With r2SCAN+rVV10, we obtain for C32H30Cl4N4O4 (P-1) an average Bader charge of C of 0.19 e, an average Bader charge of H of 0.10 e, an average Bader charge of O of -1.24 e, an average Bader charge of N of -0.84 e and an average Bader charge of Cl of -0.24 e. With r2SCAN, we obtain for rhombohedral Mg₂ScNbO₆ (No. 146) a formation enthalpy of -3.19 eV atom⁻¹. Calculations on orthorhombic Eu₂RhSbO₇ (No. 74) with r2SCAN yield a plasma energy ħω_p of 0.76 eV, a r.m.s. Fermi speed of 0.65 ×10⁵ m/s, a ρλ of 74.2 ×10⁻¹⁶ Ω m², a minimum plasma frequency of 0.42 eV, a maximum plasma frequency of 1.16 eV and a ρλ product along the best axis of 37.3 ×10⁻¹⁶ Ω m². Calculations on cubic TiNbCrIr (No. 216) with r2SCAN yield a formation enthalpy of -0.42 eV atom⁻¹.